First-principles data

| crystal | theory | nearest-neighbour distance to O at the preferred adsorption site [Å] | adsorption height at the most stable site, measured from the clean surface's topmost atom [Å] | Bader charge at the preferred adsorption site [e] | unsigned Hirshfeld spin moment of the adatom in its ground-state adsorption site [μB] |
|---|---|---|---|---|---|
| one Ag adatom on adsorbate-free wurtzite ZnO(10-10) | r2SCAN+rVV10 | 2.23 | 1.69 | 0.18 | 0.51 |